bare W(110), reaction HfCp(NMe2)3 → C11H22HfN3* + H* (by C-H scission; HfCp(NMe2)3 = (cyclopentadienyl)tris(dimethylamido)hafnium), 1.13 nm² cell by r²SCAN+rVV10 (remark: crowded by its periodic images) → Bader charge of the reacting W atom at the transition state 0.17 e, Bader charge of the reacting C atom at the transition state 0.15 e, Bader charge of the reacting H atom at the transition state -0.14 e